Relaxed structures from a DFT study of these cases:
- MoCl5 adsorbed on a full inhibitor layer of butanoic acid (bound by nPrCOOH → C4H7O2* + ½ H2; 5.6 per nm²) on bare TiN(100)
- the reaction MoCl5 → MoCl4* + Cl* at a full inhibitor layer of butanoic acid (bound by nPrCOOH → C4H7O2* + ½ H2; 5.6 per nm²) on bare TiN(100)
- the reaction [C4H7O2]* + MoCl5 → Cl* + [C4H7O2]MoCl4* at a full inhibitor layer of butanoic acid (bound by nPrCOOH → C4H7O2* + ½ H2; 5.6 per nm²) on bare TiN(100)
- MoCl5 adsorbed on a full inhibitor layer of butanoic acid (bound by nPrCOOH → C4H7O2* + ½ H2; 5.6 per nm²), less one molecule per cell, on bare TiN(100)
- the reaction MoCl5 → MoCl5* (between the inhibitors) at a full inhibitor layer of butanoic acid (bound by nPrCOOH → C4H7O2* + ½ H2; 5.6 per nm²), less one molecule per cell, on bare TiN(100)
- the reaction MoCl5 → MoCl4* + Cl* at a full inhibitor layer of butanoic acid (bound by nPrCOOH → C4H7O2* + ½ H2; 5.6 per nm²), less one molecule per cell, on bare TiN(100)
- the reaction [C4H7O2]* + MoCl5 → Cl* + [C4H7O2]MoCl4* at a full inhibitor layer of butanoic acid (bound by nPrCOOH → C4H7O2* + ½ H2; 5.6 per nm²), less one molecule per cell, on bare TiN(100)

They can include metastable forms and reference structures, such as a clean host or a free molecule. Learned potentials proposed many of the starting structures, and made any amorphous part.

A slab (C36Cl5H63MoN80O18Ti80, net moment 2.6 μB), relaxed in r2SCAN+rVV10 with the first 80 atoms held:
283
Lattice="13.3585 0 0 0 13.3585 0 0 0 30" pbc="T T F"
N 0 0 6
N 6.679 0 6
Ti 4.676 0.668 6
Ti 11.355 0.668 6
N 2.672 1.336 6
N 9.351 1.336 6
Ti 0.668 2.004 6
Ti 7.347 2.004 6
N 5.343 2.672 6
N 12.023 2.672 6
Ti 3.34 3.34 6
Ti 10.019 3.34 6
N 1.336 4.008 6
N 8.015 4.008 6
Ti 6.011 4.676 6
Ti 12.691 4.676 6
N 4.008 5.343 6
N 10.687 5.343 6
Ti 2.004 6.011 6
Ti 8.683 6.011 6
N 0 6.679 6
N 6.679 6.679 6
Ti 4.676 7.347 6
Ti 11.355 7.347 6
N 2.672 8.015 6
N 9.351 8.015 6
Ti 0.668 8.683 6
Ti 7.347 8.683 6
N 5.343 9.351 6
N 12.023 9.351 6
Ti 3.34 10.019 6
Ti 10.019 10.019 6
N 1.336 10.687 6
N 8.015 10.687 6
Ti 6.011 11.355 6
Ti 12.691 11.355 6
N 4.008 12.023 6
N 10.687 12.023 6
Ti 2.004 12.691 6
Ti 8.683 12.691 6
Ti 0 0 8.112
Ti 6.679 0 8.112
N 4.676 0.668 8.112
N 11.355 0.668 8.112
Ti 2.672 1.336 8.112
Ti 9.351 1.336 8.112
N 0.668 2.004 8.112
N 7.347 2.004 8.112
Ti 5.343 2.672 8.112
Ti 12.023 2.672 8.112
N 3.34 3.34 8.112
N 10.019 3.34 8.112
Ti 1.336 4.008 8.112
Ti 8.015 4.008 8.112
N 6.011 4.676 8.112
N 12.691 4.676 8.112
Ti 4.008 5.343 8.112
Ti 10.687 5.343 8.112
N 2.004 6.011 8.112
N 8.683 6.011 8.112
Ti 0 6.679 8.112
Ti 6.679 6.679 8.112
N 4.676 7.347 8.112
N 11.355 7.347 8.112
Ti 2.672 8.015 8.112
Ti 9.351 8.015 8.112
N 0.668 8.683 8.112
N 7.347 8.683 8.112
Ti 5.343 9.351 8.112
Ti 12.023 9.351 8.112
N 3.34 10.019 8.112
N 10.019 10.019 8.112
Ti 1.336 10.687 8.112
Ti 8.015 10.687 8.112
N 6.011 11.355 8.112
N 12.691 11.355 8.112
Ti 4.008 12.023 8.112
Ti 10.687 12.023 8.112
N 2.004 12.691 8.112
N 8.683 12.691 8.112
Ti 4.677 0.685 10.209
Ti 0.671 1.999 10.232
Ti 7.348 1.992 10.212
N 5.346 2.675 10.242
Ti 3.335 3.34 10.213
Ti 10.019 3.33 10.216
N 8.014 4.003 10.247
Ti 6.011 4.672 10.224
Ti 12.697 4.682 10.219
Ti 2.004 6.028 10.22
Ti 8.685 6.007 10.218
Ti 4.688 7.339 10.216
Ti 11.351 7.35 10.223
N 2.673 8.014 10.249
Ti 0.66 8.694 10.225
Ti 7.348 8.68 10.223
N 5.341 9.346 10.248
Ti 3.324 10 10.208
Ti 10.018 10.029 10.242
Ti 6.031 11.342 10.207
N 4.002 12.022 10.229
Ti 1.972 12.705 10.231
Ti 8.695 12.694 10.229
N 13.352 0.004 10.275
Ti 11.362 0.656 10.253
N 2.672 1.337 10.267
N 9.355 1.332 10.268
N 12.026 2.669 10.26
N 1.337 4.013 10.251
N 4.007 5.343 10.258
N 10.689 5.341 10.254
N 6.684 6.675 10.26
N 13.357 6.687 10.262
N 9.349 8.018 10.262
N 12.019 9.357 10.268
N 1.328 10.695 10.264
N 8.021 10.686 10.261
Ti 12.684 11.365 10.254
N 10.688 12.023 10.281
N 6.68 13.351 10.254
N 3.345 3.342 12.235
N 10.018 3.334 12.234
Ti 3.991 12.019 12.199
N 4.687 0.635 12.268
N 0.687 2.03 12.32
N 7.321 1.978 12.278
Ti 5.356 2.667 12.349
N 6.011 4.672 12.349
N 12.721 4.699 12.273
N 8.696 5.979 12.278
N 1.993 6.051 12.282
N 4.7 7.317 12.274
N 11.328 7.324 12.273
N 0.69 8.693 12.287
N 7.328 8.704 12.288
N 3.335 10.036 12.258
N 10.003 10.007 12.347
N 5.97 11.336 12.259
N 2.027 12.705 12.324
N 8.679 12.709 12.288
Ti 0.029 0.016 12.417
N 11.349 0.684 12.362
Ti 9.334 1.343 12.402
Ti 2.702 1.351 12.417
Ti 12.018 2.666 12.37
Ti 1.332 4.022 12.363
Ti 8.004 4.001 12.357
Ti 4.011 5.337 12.376
Ti 10.688 5.333 12.369
Ti 0.014 6.705 12.398
Ti 6.684 6.669 12.384
Ti 2.682 8.021 12.363
Ti 9.339 8.015 12.384
Ti 5.332 9.348 12.367
Ti 12.02 9.35 12.395
Ti 1.335 10.693 12.383
Ti 7.998 10.69 12.381
N 12.689 11.355 12.364
Ti 6.67 13.342 12.375
Ti 10.69 12.026 12.47
O 5.177 2.478 14.341
O 11.922 3.035 14.334
O 8.152 3.747 14.332
O 1.618 4.21 14.331
O 3.062 8.075 14.333
O 12.082 8.934 14.326
O 4.979 9.231 14.34
O 3.166 1.499 14.373
O 9.146 1.739 14.407
O 10.901 5.027 14.361
O 3.656 5.145 14.374
O 7.046 6.796 14.394
O 13.176 6.991 14.424
O 9.054 7.794 14.362
O 7.67 10.946 14.372
O 10.479 11.995 14.425
O 6.655 12.943 14.367
Cl 1.586 10.616 14.815
Cl 0.235 0.351 14.85
C 4.247 1.863 14.94
C 11.605 4.114 14.907
C 2.638 4.659 14.943
C 3.996 8.676 14.934
C 6.988 11.849 14.933
C 8.705 2.79 14.957
C 8.11 7.183 14.956
C 12.483 7.914 14.962
C 10.944 11.718 15.576
O 12.119 11.308 15.729
H 12.961 5.089 16.022
H 11.11 7.116 16.245
C 12.159 4.381 16.261
H 6.526 9.5 16.306
C 6.497 11.629 16.335
H 5.405 11.742 16.301
H 4.199 0.426 16.411
H 6.539 1.295 16.375
C 4.422 1.495 16.371
C 8.873 2.999 16.434
C 2.591 4.57 16.436
H 9.194 6.17 16.394
C 8.345 6.868 16.404
C 11.97 7.789 16.365
C 3.977 8.758 16.422
H 0.172 2.751 16.453
H 9.587 3.826 16.53
H 9.051 12.071 16.466
H 6.816 5.387 16.62
H 11.564 8.764 16.638
Mo 0.497 11.959 16.645
H 2.193 3.579 16.675
H 4.679 4.231 16.714
H 2.568 7.174 16.697
H 4.072 9.82 16.673
H 10.251 1.417 16.764
H 7.932 3.403 16.813
H 11.432 4.954 16.844
H 1.808 5.266 16.761
H 4.901 8.287 16.773
H 1.901 8.777 16.846
C 10.083 11.93 16.778
H 3.599 1.929 16.947
H 8.723 7.774 16.888
H 6.844 12.472 16.944
C 5.773 1.769 16.995
H 5.991 2.839 16.981
C 12.713 3.195 17.024
H 4.198 5.874 17.009
H 7.973 10.21 16.954
C 6.888 10.299 16.955
H 11.966 2.407 17.091
C 2.765 8.166 17.101
H 8.601 1.007 17.162
C 9.344 1.806 17.231
C 3.892 4.838 17.164
C 7.189 6.257 17.169
H 0.009 6.359 17.218
H 6.358 6.966 17.207
H 10.436 12.883 17.183
Cl 2.662 12.418 17.436
C 12.87 7.288 17.485
H 9.763 9.956 17.606
H 0.286 8.023 17.66
C 10.239 10.9 17.892
H 11.297 10.684 18.035
Cl 12.786 0.068 18.147
Cl 0.354 10.317 18.317
C 5.822 1.245 18.426
C 13.169 3.581 18.425
H 0.582 4.353 18.408
C 6.35 10.148 18.371
H 5.265 10.264 18.407
H 5.533 0.193 18.472
C 3.75 4.534 18.649
H 8.441 5.163 18.564
C 7.615 5.879 18.581
H 11.244 6.4 18.637
C 2.947 8.124 18.609
C 9.608 2.162 18.685
H 10.368 2.944 18.761
H 3.431 3.501 18.81
C 12.064 7.115 18.764
H 6.594 9.166 18.785
H 6.82 1.342 18.857
H 0.211 2.711 18.945
H 3.835 7.546 18.885
H 12.34 3.974 19.019
H 3.058 9.133 19.012
H 6.774 10.899 19.039
H 5.128 1.792 19.067
H 3.001 5.181 19.11
H 6.797 5.427 19.143
H 7.955 6.756 19.137
H 2.084 7.675 19.104
H 11.63 8.072 19.068
H 8.66 11.843 19.06
H 9.971 1.3 19.245
H 8.705 2.533 19.175
H 4.689 4.681 19.183
C 9.662 11.43 19.198
H 12.69 6.76 19.584
H 10.302 12.226 19.583
H 9.602 10.649 19.958
